Simulation summary

a-HfO2/a-SiO2 stack, Hf atom (bonded to 6 O at 1.92 to 2.58 Å; 2.2 Å from the defect's centre; 4.7 Å into the amorphous HfO2 from the other interface) at an O vacancy (charge +2; 5.5 Å into the amorphous HfO2 from the interface) in a stack
functional: HSE06
remark: one small model of the interface
ground-state IAO charge of Hf: 1.55 e